Ag2AuNTe4 in P-421m | DFT (PBEsol) | N(E) within ~0.4 eV of E_F: 0.495 states/eV per atom | Γ-point frequency of the computational cell's topmost phonon branch: 368.3 1/cm
CoPtSn8 in C222 | r2SCAN meta-GGA | N(E) within ~0.4 eV of E_F: 0.403 states/eV per atom
Zr5Cu3 in P4/mmm, neutral Zr vacancy (site 1 of 3), 32-atom cell | HSEsol | N(E) within ~0.4 eV of E_F: 0.638 states/eV per atom
Mg3Sc4Al in P4/mmm | DFT (PBEsol) | N(E) within ~0.4 eV of E_F: 0.935 states/eV per atom